B2NP (Cm), S substituting for N (site 2 of 3), 1 in 6 by revPBE+D3(BJ) (remark: doubtful: it includes the strain energy of another functional's geometry) => substitution energy 1.8 eV
monoclinic InSe (C2/m), 2D slab, 1L by PBE+D3 (remark: doubtful: it includes the strain energy of another functional's geometry) => enthalpy of formation -0.4 eV per atom
TaS2 (R-3m) by PBE+D3(BJ) => DOS near E_F (about ±0.4 eV) 0.430 states/eV per atom
Y2O3 (R-3c), (0001) surface, film 14.9 angstroms in thickness by HSE06@PBE => calculated band gap 3.7 eV; vs lab value: bulk Y2O3 (Ia-3): band gap = 5.6 eV (approximate)